Calculated properties

With PET-OMAD-S (machine-learned potential), we obtain for Ta2SiGe in No. 47 a formation enthalpy of -0.20 eV atom⁻¹. Calculations on WMoSe4 in No. 164 (pressurized to 1.5 GPa) with rev-vdW-DF2 yield a length of lattice vector a of 3.286 Å, a lattice parameter c of 25.56 Å, a theoretical density of 8.278 g/cm^3, an average nearest-neighbor distance of 2.537 Å, a shortest Mo–neighbor distance in the first coordination shell of 2.533 Å and a longest Mo bond length in the first coordination shell of 2.533 Å.